Computed values

Crystal  Symmetry  System  Functional  Remark  Result
Ta<sub>3</sub>MnRu<sub>2</sub>  -  (110)-oriented film, ≈9 Å thick, Mn → Fe substitution at the outermost Mn sites  DFT-PBEsol  doubtful  average DOS within approximately ±0.2 eV of the Fermi level 0.875 states/eV per atom
ScTeSe  Cmcm  (010) surface, 21.7 Å film  DFT (LDA)  doubtful  average DOS within approximately ±0.2 eV of the Fermi level 0.629 states/eV per atom
DyNiSi2  Cmcm  -  DFT-HSE06  not the ground state  average DOS within approximately ±0.2 eV of the Fermi level 0.282 states/eV per atom; spin polarization around the Fermi energy -1.96 %; largest single-site spin moment (m<sub>max</sub>) 5.057 μ_B
CoPt2Ni4  -  (100) film, about 8 Å thick (on the ordered crystal's own axes), with Fe for the outermost Pt  DFT-HSE06  -  average DOS within approximately ±0.2 eV of the Fermi level 0.300 states/eV per atom; spin polarization around the Fermi energy -25.67 %; largest single-site spin moment (m<sub>max</sub>) 3.375 μ_B
Ti2Al  P-62m  (10-10) surface, 17.3 Å film  DFT-r2SCAN  -  average DOS within approximately ±0.2 eV of the Fermi level 0.656 states/eV per atom
Ti2Pt  -  (100) film, about 8 Å thick, with Ag for the outermost Pt  DFT-PBEsol  -  average DOS within approximately ±0.2 eV of the Fermi level 1.278 states/eV per atom
Ba<sub>2</sub>Y<sub>2</sub>Bi<sub>2</sub>S (100)  I4/mmm, tetragonal  thickness t = 12.9 Å  DFT-HSE06  -  average DOS within approximately ±0.2 eV of the Fermi level 0.702 states/eV per atom
Sc5Bi4Se  I4/mmm  (110) surface, 11.7 Å film  optPBE-vdW  -  average DOS within approximately ±0.2 eV of the Fermi level 0.313 states/eV per atom